Simulation summary

[HSE06] Ga2AsPS6Se2 (P1) (remark: doubtful: it includes the strain energy of another functional's geometry): ΔH_mix relative to GaAsS3Se (P1) and GaPS3Se (P1) = 0.765 meV per atom